r²SCAN+rVV10 gives InSi2HS in P3m1, #156 an electron effective mass of 0.28 electron masses.
HISS+SOC gives NaAlHf2O6 (sodium aluminum hafnium oxide) in R3, #146 an electron effective mass of 1.46 electron masses.
PBEsol gives ScAlF6 in R-3 (remark: doubtful) an electron effective mass of 6.01 electron masses.
r²SCAN+D3(BJ) gives CdHg4Zn3Te8 (cadmium mercury zinc telluride) in R3m, #160 (remark: doubtful: the gap is so narrow that the bands may be inverted) an electron effective mass of 0.03 electron masses.
PBEsol predicts that Pb6CdSe7 in I4/mmm has an electron effective mass of 0.15 electron masses.
LMBJ predicts that Sc2S2Te in Immm, #71 has an electron effective mass of 0.96 electron masses.
PBEsol gives Zn2Sc3InO8 in R-3m an electron effective mass of 0.34 electron masses.
BEEF-vdW gives Bi2Sb4O8Te in P-1 an electron effective mass of 0.64 electron masses.
HSE06 predicts that Pb2Cd2SSe3 in Pm (remark: doubtful) has an electron effective mass of 0.21 electron masses.
HSE06 predicts that YInS2 (yttrium indium sulfide) in P63/mmc, #194 has an electron effective mass of 0.42 electron masses.
r2SCAN predicts that In2BP3 in I-4m2, #119 (remark: doubtful) has an electron effective mass of 0.26 electron masses.
MVS gives AsSCl in P3m1, #156 an electron effective mass of 0.43 electron masses.
r2SCAN predicts that BaZn2Pb3S6 (barium zinc lead sulfide) in C2/m, #12 (remark: doubtful) has an electron effective mass of 0.36 electron masses.
PBEsol predicts that K4NiSb2S8 in P-1, #2 has an electron effective mass of 1.36 electron masses.
LDA predicts that KBeP in P-6m2 has an electron effective mass of 0.50 electron masses.
rev-vdW-DF2 predicts that Na2CdSiS3Te in Cm, #8 has an electron effective mass of 0.22 electron masses.